First-principles data

When a (010) film of NbW2Mo (about 9 Å thick (on the ordered crystal's own axes), with Co for the outermost Mo) is calculated with hybrid DFT (HSE06), the work function is 4.4 eV.